Rh17Ge22 (I-42d) / DFT (r2SCAN) / shortest Rh–Ge distance: 2.40 Å
orthorhombic yttrium gold aluminum silicide Y2Au5Al8Si2 (Cmmm) / DFT (r2SCAN) / closest Si–Si contact distance: 2.39 Å / shortest Au–Si distance: 2.41 Å / shortest Au–Al distance: 2.57 Å / shortest Y–Si distance: 3.08 Å
triclinic C11H10N2O3 (P-1) / r2SCAN+rVV10 / shortest C–H distance: 1.08 Å / shortest C–O distance: 1.22 Å / shortest O–N distance: 1.23 Å / shortest C–N distance: 1.24 Å / closest C–C contact distance: 1.38 Å
Y6Sn2SbSe3 (C2/m) / r2SCAN+rVV10 / shortest Y–Se distance: 2.97 Å / shortest Y–Sn distance: 2.99 Å / shortest Y–Sb distance: 3.03 Å